Computed values

[r2SCAN+rVV10//rev-vdW-DF2] the reaction Ru(CH2CHCCH2)* → Ru* + CH2CHCCH2* on Ru(10-15) (remark: the same calculation in rev-vdW-DF2 missed its lab check): activation energy from the adsorbed reactant = 0.97 eV